EAM (force field) predicts that Fe2Ni3 (space group R-3m) (+1.5% (0001) biaxial strain, out-of-plane dimension fixed) has a strain energy per atom of 5.503 meV atom⁻¹ and a mean biaxial stress (tension positive) of 5.058 GPa.
WC gives hexagonal Gd2O3 (space group P-3m1) (+1% biaxial strain in the (0001) plane) (remark: doubtful: it includes the strain energy of another functional's geometry) a strain energy per atom of -1.027 meV atom⁻¹.
PBEsol predicts that ScInAl4N6 (space group Cm) (+1.5% biaxial strain in the (010) plane) has a strain energy per atom of 4.608 meV atom⁻¹ and a mean biaxial stress (tension positive) of 4.556 GPa.
GFN1-xTB (tight binding) gives Ti4CN3 (space group Cmmm) (+2.4% [001] uniaxial strain) a strain energy per atom of 5.046 meV atom⁻¹ and an applied uniaxial stress (σ > 0 for tension) of 6.566 GPa.